First-principles data

Within GGA-PBE, rhombohedral MgZnO2 (magnesium zinc oxide) (R3m) (+1.6% equibiaxial strain in (0001), other strain components zero) is found to have an E(ε) − E(0) of 5.639 meV per atom and a mean in-plane normal stress in the tension-positive convention of 4.377 GPa. Within MACE-MPA-0 (machine-learned potential), trigonal Co11Pd3 intermetallic (P3m1) ((0001) in-plane biaxial strain of +2.4%) is found to have an E(ε) − E(0) of 15.99 meV per atom and a mean in-plane normal stress in the tension-positive convention of 8.296 GPa. trigonal MoW3S2Se6 (P3m1) (uniaxial strain ∥ [1-100]: -3%) was studied in GFN1-xTB (tight binding), where its E(ε) − E(0) equals 9.493 meV per atom and its σ_uniaxial (tensile > 0) equals -5.656 GPa. Within PET-OMat-S (machine-learned potential), an atomically thin sheet of VSnSe4 (vanadium tin selenide) (uniaxial strain εyy = -2%, y in-plane and ⊥ shortest lattice vector) is found to have an E(ε) − E(0) of 2.521 meV per atom and a σ2D (uniaxial, tensile positive) of -1.032 N/m.